- an adlayer of atomic W on W(110), 1.14 nm² cell: RPBE//rev-vdW-DF2 (remark: not checked against measurements) mean formation energy per adsorbate (0.9 per nm², against W(s)) 1.20 eV, mean formation energy per adsorbate (14.1 per nm², against W(s)) 0.01 eV